Computed values

Within PBEsol ΔSCF on r2SCAN+rVV10 geometries, a C atom (in CO; bonded to O, and to 3 Ru of the surface) of reacted tricarbonyl(1,3-cyclohexadiene)ruthenium (split into C8H8O2Ru (on Ru) and CO (on Ru)) on Ru(0001) (clean surface) (adsorbed at a surface density of 0.99 × 10¹⁴ per cm²) (remark: its lab check passed, but had no case like this; other products may be lower) is found to have a C 1s core-electron binding energy (CEBE) from EF on a scale anchored to one measured line of 285.19 eV.
A C atom (in C4H12NSi; bonded to 3 H and C; one of 2 alike) of the adsorbed product of the step O-H* + SiH2(NEt2)2 → O-SiH2(NEt2)* + HNEt2 on low-cristobalite SiO₂ (101) facet terminated by single silanols at 4.9/nm² (adsorbed at a surface density of 0.61 × 10¹⁴ per cm²) was studied in PBEsol ΔSCF on r2SCAN+rVV10 geometries (remark: its lab check passed, but had no case like this; the product may have lower forms), where its BE(C 1s) relative to E_vac of the surface prior to adsorption (single-line experimental calibration) equals 290.36 eV.
A C atom (in a molecule with no bond to the surface; bonded to 3 H and C; one of 2 alike) of intact adsorbed iPrOH on dimerized Si(100) (2×1) fully covered by OH/H pairs, one per dimer, with the OH groups in line along one side of the row (adsorbed at a surface density of 0.85 × 10¹⁴ per cm²) was studied in r2SCAN ΔSCF on r2SCAN+rVV10 geometries, where its BE(C 1s) relative to E_vac of the surface prior to adsorption (single-line experimental calibration) equals 289.37 eV.
A C atom (in C2H6N; bonded to 3 H and N; one of 2 alike) of the adsorbed product of the step SiMe3* → SiMe2* + Me* (earlier: SiMe3(NMe2) dissociates at its bond to NMe2) on bare Mo(110) (coverage 0.89 per nm²) was studied in r2SCAN ΔSCF on r2SCAN+rVV10 geometries (remark: its lab check passed, but had no case like this; the product may have lower forms), where its C 1s core-electron binding energy (CEBE) from EF on a scale anchored to one measured line equals 285.42 eV.